- Ag3F (Pmm2): r2SCAN meta-GGA D(EF) 0.17 per eV per atom
- triclinic C16H10FNOS (P-1, no. 2): r²SCAN+rVV10 hull distance 300 meV per atom, cohesion energy 5.32 eV atom⁻¹, ρ_calc 1.45 g/cc
- monoclinic Mo2Rh5Pt5 (C2/m, no. 12): r2SCAN meta-GGA B0 280 GPa
- K3NaRh2O6 (C2/m): r2SCAN meta-GGA net spin moment 0.0 μB per atom
- monoclinic Au8InSi2 (C2/m, no. 12): r2SCAN meta-GGA CIELAB lightness 86, CIELAB a* -1, CIE 1976 b* coordinate 4, C* 4
- tetragonal Ca2Cu4AgGe3 (P-4m2, no. 115): r2SCAN meta-GGA atomic volume 18 Å³ per atom
- La4PtAu (P21/m): r2SCAN meta-GGA intraband plasma frequency 2.36 eV, r.m.s. Fermi speed 2.65 ×10⁵ m/s, resistivity–mean free path product (ρλ) 25.6 ×10⁻¹⁶ Ω m², min. plasma freq. 2.04 eV, ωp,max 2.65 eV, figure of merit ρλ along the optimal transport axis 19.5 ×10⁻¹⁶ Ω m²
- triclinic SrCa2CuF8 (P-1, no. 2): r2SCAN meta-GGA elastic stiffness C24 -12.4 GPa, elastic stiffness C25 0.1 GPa, elastic stiffness C26 2.1 GPa, elastic stiffness C34 -1.0 GPa, elastic stiffness C35 1.9 GPa, elastic stiffness C36 2.4 GPa
- CuVO3F (P-1): r2SCAN meta-GGA relative change in magnetic moment per unit volumetric strain, (dM/M)/(dV/V) 0.01, B 94.0 GPa
- Be2InO2(PO4) (C2/c): r²SCAN+SOC SOC-induced valence-band spin splitting 0.00 meV, linear-in-k valence-band spin-splitting parameter 0.00 eV Å, energy separation of the spin-split conduction bands 0.00 meV, SOC-induced spin-splitting parameter α (conduction band) 0.00 eV Å
- rhombohedral La7ReCl12 (R-3, no. 148): r²SCAN+rVV10 shifted to the HSE06 gap long-wavelength refractive index 3.15, optical permittivity ε_opt 9.90, refractive index at 589 nm 2.45, Δn(λ → ∞) 1.757, birefringence at 589 nm 0.334, direct-transition absorption onset at α = 1 × 10⁴ cm⁻¹ 0.45 eV
- monoclinic C14H18Br2N2O2 (P2_1/c, no. 14): r²SCAN+rVV10 ΔEf -0.2 eV atom⁻¹
- monoclinic C2H8N4O3 (P2_1/c, no. 14): HSE06 hybrid DFT calculated energy gap 6.9 eV
- tetragonal EuIrGeH (P4/nmm, no. 129): r2SCAN meta-GGA atomic volume 17 Å³ per atom
- Y3Au2Si4 (C2/m): r2SCAN meta-GGA modulus of elasticity in shear 63.3 GPa, Young's modulus E 159 GPa, negative ratio of transverse to axial strain 0.25, ρ_calc 7.07 g/cc, B 103 GPa, universal elastic anisotropy (AU) 0.25
- tetragonal Mg2WPt9 (P4/mmm, no. 123): r2SCAN meta-GGA maximum ρλ over the transport axes 30.0 ×10⁻¹⁶ Ω m²